[optB88-vdW on rev-vdW-DF2 geometries] bare (001) face of tetragonal W₂N adopting the β-Mo₂N structure, ordered monolayer of the amine C4H11N (R-NH2 → RNH2*, R = butyl), 1-molecule cell, 5.46 molecules/nm² (remark: this kind of calculation missed its lab check; such changes were mostly too negative; noisy by about 0.05 eV; its size may be too small, as electrons can leak through the layer): work function shift relative to the uncoated surface = -2.54 eV
[ωB97M-V//r2SCAN+rVV10] hydroxyl-terminated α-Al₂O₃(0001), 15.3 bridging OH per nm², reaction O-H* + SbCl3 → O-SbCl2* + HCl (first ligand exchange), 1.37 nm² surface cell (remark: r2SCAN+rVV10 missed its lab check on barriers; a higher saddle may lie on the way): activation energy from the adsorbed state = 1.04 eV, ΔE‡ measured from the infinitely separated reactants = 0.09 eV, Eb,rev from an intermediate state = 0.83 eV
[r2SCAN with a full core hole] amorphous In-Zn oxide (In:Zn = 5:1), O atom (of a hydroxyl; neighbours In at 2.23 Å (which has 6 O), In at 2.26 Å (5 O), In at 2.28 Å (5 O); H at 0.984 Å; 0.98 Å from the defect) at interstitial H (charge +1; as a hydroxyl; nearest metals In at 2.4 Å, In at 2.6 Å, Zn at 2.8 Å, In at 2.8 Å and In at 2.8 Å), 1 eV broadening, energy scale calibrated to ZnO's measured peak (remark: not checked against measurements; a learned potential made the glass): cross section at the 1st of 2 maxima in the O K-edge NEXAFS spectrum = 1.35 Mb, O K-edge XANES peak height (absolute cross section, 2nd of 2 peaks) = 0.90 Mb
[r2SCAN + T-matrix and Boltzmann transport] wurtzite GaN, Pb incorporated on the Ga sublattice, direction-averaged, q = -1, n_def = 1e20 cm⁻³, carrier-phonon scattering not included (remark: this method missed its lab check on dopants that give free carriers; the defect's scattering is probably a little low): phonon thermal conductivity at 300 K with mean free paths limited to 20 nm by boundary scattering = 15.2 W m-1 K-1, phonon thermal conductivity at 300 K with mean free paths limited to 100 nm by boundary scattering = 30.5 W m-1 K-1, phonon thermal conductivity at 300 K with mean free paths limited to 1000 nm by boundary scattering = 47.1 W m-1 K-1
[DFT-r2SCAN] Cu (Fm3̄m), periodically ordered alloy containing 1 Ti_Cu per 16 Cu lattice sites, neutral Cu₁₅Ti cell of space group Im-3m, uniaxial tension along [110], other stress components relaxed: strain perpendicular to both the pulling direction and [001] at 1% axial extension = 0.2 %, strain perpendicular to both the pulling direction and [001] at 2.5% axial extension = 0.5 %, strain perpendicular to both the pulling direction and [001] at 5% axial extension = 1.1 %, strain perpendicular to both the pulling direction and [001] at 6.2% axial extension = 1.7 %, strain perpendicular to both the pulling direction and [001] at 7.5% axial extension = 2.3 %, strain perpendicular to both the pulling direction and [001] at 10% axial extension = 4.6 %
[RPBE//r2SCAN+rVV10] glassy HfF₄, reaction Hf(NMe2)4* → Hf vacancy + Hf(NMe2)4(g) at a top Hf atom (originally bonded to 6 F), 1.39 nm² surface cell (remark: not checked against measurements; a state may be metastable; one site of one small amorphous model): ΔE_des of the etch product = 0.06 eV
[r2SCAN on r2SCAN+rVV10 geometries] clean In₀.₅Ga₀.₅As(110), N atom (bonded to 2 H and N, and to Ga of the surface) of intact adsorbed N2H4, surface concentration Γ = 0.69 nm⁻² (remark: the alloy is an ordered stand-in): ground-state q_Bader(N) = -0.89 e, QTAIM charge of N in the presence of the core hole, including the hole's charge = -1.01 e, core-hole-induced increase in the adsorbate's Bader electron count (overestimates CT) = 0.33
[DFT-r2SCAN] P21/c monoclinic phase of Hf₀.₂₅Zr₀.₇₅O₂ with Sc dopants at 6.25% of cation sites and charge-neutralizing O vacancies at 1.56% of sites, fully relaxed, single Zr₂₃Hf₇Sc₂O₆₃ SQS (remark: not checked against measurements): ΔE relative to the polar Pca2_1 phase = -53.6 meV per formula unit
[DFT-r2SCAN] rhombohedral BaTiO₃, Sc incorporated on the Ti sublattice: Bader charge of the Sc atom in charge state +1 = 2.08 e, Bader charge of the Sc atom in charge state -1 = 2.08 e
[DD-PBE0 on HSE06 geometries] rutile SnO₂, defect pair of a Sn vacancy and Sb incorporated on the Sn sublattice, charge -2, spin 1/2, about C1 symmetry, nucleus: Sb with 6 O at 1.88 to 2.07 Å, part of the defect, 5.11 Å from the atom with the most spin (remark: not fully relaxed; the sign means little, as η is near 1): CQ(¹²¹Sb) = -137 MHz
[transition-state theory on ωB97M-V//r2SCAN+rVV10] otherwise adsorbate-free InSb(110) surface, reaction PH3(g) + CH3* → PH2* + CH4(g) (exchange with a surface group; the molecule's H atom bonds to the surface group's C atom, and the rest of the molecule stays on the surface) at a surface In atom, H on an adjacent Sb, 1.80 nm² surface cell (remark: not checked against measurements): log10 r (r in s⁻¹ per free site), from the gas phase at 1 Torr and 300 °C = -4.7, log10 r (r in s⁻¹ per free site), from the gas phase at 1 Torr and 400 °C = -3.7, log10 r (r in s⁻¹ per free site), from the gas phase at 1 Torr and 500 °C = -3.0, log10(k/s⁻¹) from the adsorbed state at 300 °C = -0.3, log10(k/s⁻¹) from the adsorbed state at 400 °C = 1.4, log10(k/s⁻¹) from the adsorbed state at 500 °C = 2.7
[r2SCAN molecular dynamics] (110) surface of aluminum, initially bare, with 4.4 chlorine atoms added per square nanometer, recoil ejection of Al from the surface, out-of-plane outward kick to Al, recoil energy 10.26 eV, surface bonds 7 Al-Al and 2 Al-Cl, 2.12 Å below the highest atom, 0.90 nm² cell, T 0 K, one MD run: magnetic moment from the spin density inside the Al's atomic spheres at a simulation time of 86.51 fs = 0.00 μB, magnetic moment from the spin density inside the Al's atomic spheres at a simulation time of 106.32 fs = 0.00 μB, magnetic moment from the spin density inside the Al's atomic spheres at a simulation time of 123.97 fs = 0.00 μB, magnetic moment from the spin density inside the Al's atomic spheres at a simulation time of 147.08 fs = 0.00 μB